Task: estimate the r2SCAN+rVV10+SOC result for orthorhombic Cu5 Ge1 Pt2 in Pbam (remark: doubtful: it includes the strain energy of another functional's geometry).
Answer: formation energy -0.2 eV/atom

Q: What does r²SCAN give for a (11-20) slab of trigonal Ag1 Co1 H6 K2 in P-3m1 (thickness t = 11.2 Å)?
A: The surface energy σ is 0.4 J/m^2.

Task: estimate the r²SCAN result for a (110) slab of orthorhombic O4 Sr1 W1 in Cmc2_1 (thickness t = 3.7 Å).
Answer: valence band maximum below the vacuum level 6.7 eV

Task: estimate the HSE06 result for neutral V(Mg) (next to 4 Au, 6 Mg and 4 Zn) in tetragonal Au2 Mg3 Zn1 in P4/mmm (24-atom simulation cell, with respect to the elemental phases) (remark: doubtful: it includes the strain energy of another functional's geometry).
Answer: energy of formation 1.1 eV

Task: estimate the r²SCAN result for monoclinic Pb1 Pd7 Sn7 in Pm (remark: doubtful: the cells may differ in a second way, such as a distortion that only some of them made, so their differences needn't come from the stated change).
Answer: average distance from Pb to its 5 nearest neighbors 2.846 angstrom

Task: estimate the r²SCAN result for As(N) in tetragonal Ca2 N2 Ni1 in I4/mmm (substitution level 1/12).
Answer: total spin moment per cell 0.000 Bohr magnetons and highest spin moment of any atom 1.128 Bohr magnetons

Task: estimate the SCAN+rVV10 result for a (100) slab of tetragonal B2 Co2 Mg1 in I4/mmm (thickness t = 6.9 Å) (remark: doubtful: it includes the strain energy of another functional's geometry).
Answer: surface energy σ 2.9 J/m^2

Q: What does r2SCAN+D3(BJ) give for AcFBrI in R3m (remark: doubtful)?
A: The hole eff. mass (directional harmonic avg.) is 0.994 m0.

Q: What does HSE06+D3 give for a two-dimensional (2D) nanosheet of orthorhombic Al1 In1 S3 in Cmc2_1 (layer count 2)?
A: The CBM depth below vacuum is 4.3 eV.

Q: What does HSE06 give for a (110) slab of cubic Al1 Cu1 Ni1 Ti1 in F-43m (thickness t = 10.4 Å)?
A: The electron work function is 4.3 eV.

Task: estimate the r²SCAN result for the (11-20) surface of HgZn3S3Se in R3m (5.9 Å film).
Answer: valence band maximum below the vacuum level 6.1 eV

Task: estimate the PET-OMat-S (machine-learned potential) result for tetragonal Mg5 Ni1 Zn4 in P4/mmm.
Answer: isotropic shear modulus μ (Hill approximation) 20.88 GPa, E_VRH 55.65 GPa, C11 66.61 GPa, C12 50.64 GPa, C13 51.06 GPa and C33 60.62 GPa